Crystal, Case, Functional, Remark, "log10 of the reverse-reaction rate per second with zero-point vibrational energy correction, 125 °C", "log10 of the reverse-reaction rate per second with zero-point vibrational energy correction, 400 °C"
Ge dangling bond with two Ge and one O back bonds near the Ge(001)/HfO₂ interface, "0.4 Å into the Ge from interface 2, the lower (001) face of Ge against HfO2, total charge 0, reaction: among the atoms of Ge-H + HF, a step that breaks Ge-H, O-Hf, Hf-O, O-H and Hf-F and forms Ge-F, Hf-O and H-H", HISS + transition-state theory with a kT/h prefactor, "one path at one site in one model; a more direct path may be much lower; an end point may not be fully relaxed; may include a change elsewhere in the stack; more than one step, with one saddle converged; not checked against measurements", 9.1, 10.9
Ge dangling bond with two Ge and one O back bonds near the Ge(001)/GeO₂ interface, "0.9 Å into the Ge from interface 1, total charge 0, reaction: Ge-H + NH3 → Ge-NH2 + H2", r2SCAN + transition-state theory with a kT/h prefactor, "one path at one site in one model; the bonds that change differ from those named; an end point may not be fully relaxed; may include a change elsewhere in the stack; more than one step, with one saddle converged; not checked against measurements", -11.2, -1.1
an O vacancy near the interface of amorphous HfO2 on amorphous SiO2 (model 2), "1.2 Å into the amorphous SiO2 from interface 1, total charge 0, reaction: Si-Si + H2 → Si-H + H-Si", RPBE + transition-state theory with a kT/h prefactor, one path at one site in one model; an end point may not be fully relaxed; may include a change elsewhere in the stack; the products have a lower arrangement; not checked against measurements, -8.1, 0.7
an N dangling bond (backed by two Si) near the interface of Si2N2O on Si(001), "4.7 Å into the amorphous Si2N2O from interface 2, total charge 0, reaction: N• + H2 → N-H + H", HISS + transition-state theory with a kT/h prefactor, "one path at one site in one model; the released atom ends up bonded, not free; r2SCAN's zero-point terms may not suit the hybrids; not checked against measurements", 0.8, 6.0
Si dangling bond bonded to two O atoms and one Si atom near the interface between SiO₂ and Si(001) in model 2, "0.9 Å into the amorphous SiO2 from interface 1, total charge 0, reaction: Si-F + H2O → Si-OH + HF", r2SCAN+rVV10 + transition-state theory with a kT/h prefactor, one path at one site in one model; the products have a lower arrangement; not checked against measurements, 2.1, 6.8
a Si dangling bond (backed by two Si and one Ge) near the interface of SiO2 on Si0.5Ge0.5(001) strained to Si, "0.8 Å into the Si0.5Ge0.5 from interface 2, total charge +1, reaction: Si-H + H in a bond of the channel → bare Si + H2", HSE06 + transition-state theory with a kT/h prefactor, one path at one site in one model; the H2 is bound to the site; this method missed its lab check, 8.9, 10.7
near-interface oxygen vacancy in a-Al₂O₃/a-SiO₂, "0.9 Å into the amorphous SiO2 from interface 1, total charge 0, reaction: Si-Si + a free H atom → Si• + H-Si, or a bridge of H", r2SCAN+rVV10 + transition-state theory with a kT/h prefactor, one path at one site in one model; not checked against measurements, 10.5, 11.7
"As dangling bond with one As, one Ga and one In back-bond near the Al₂O₃/As-terminated In₀.₅Ga₀.₅As(001) interface", "1.4 Å into the In0.5Ga0.5As from interface 2, the lower As-terminated (001) face of In0.5Ga0.5As against Al2O3, total charge 0, reaction: As-H + H′2 → As-H′ + HH′", r2SCAN+rVV10 + transition-state theory with a kT/h prefactor, "one path at one site in one model; an end point may not be fully relaxed; more than one step, with one saddle converged; not checked against measurements", 4.5, 8.2
O vacancy near the interface of amorphous Al₂O₃ on one-layer MoS₂, "1.5 Å into the amorphous Al2O3 from interface 1, total charge +2, reaction: H in the O vacancy + H on a nearby anion → the vacancy + H2", HSE06+D3(BJ) + transition-state theory with a kT/h prefactor, one path at one site in one model; may include a change elsewhere in the stack; the products have a lower arrangement; not checked against measurements, 4.2, 8.0